Computed values

Compound  System  Theory  Remark  Defect-induced initial-state W 4f core-level shift for one atom 3.3 Å from the defect center [eV]  Defect-induced initial-state Se 3d core-level shift for one atom 3.3 Å from the defect center [eV]  Defect-induced initial-state O 1s core-level shift for one atom 3.3 Å from the defect center [eV]  Defect-induced initial-state Se 3d core-level shift for one atom 3.5 Å from the defect center [eV]  Defect-induced initial-state Se 3d core-level shift for one atom 3.9 Å from the defect center [eV]  Defect-induced initial-state Se 3d core-level shift for one atom 4.1 Å from the defect center [eV]
non-crystalline HfO2 on top of a single WSe2 monolayer  Se vacancy with added 2 H (charge +2; 1.3 Å into the monolayer WSe2 from the interface; nearest its centre are H at 1.5 Å, W at 2.2 Å and H at 2.3 Å) in a stack  PBEsol on HSE06+D3(BJ) geometries  atoms' shifts narrowly missed their lab check; one small model of the interface  0.58  0.38  0.33  0.38  0.42  0.32